When the Hf–Hf complex (Hf$_{\mathrm{Al}}$–Hf$_{\mathrm{Al}}$) in 2H-AlN (charge 0, spin 1, about Cs symmetry, nucleus: Al with 4 N at 1.85 to 1.90 Å, 3.03 Å from the atom with the most spin) is calculated with r2SCAN on HSE06 geometries (remark: the ground state is unsure; the isotropic part lacks core polarization), the a$_{iso}$(²⁷Al) is 7.08 MHz and the ²⁷Al anisotropic hyperfine constant b (A∥ = a + 2b) is -0.49 MHz.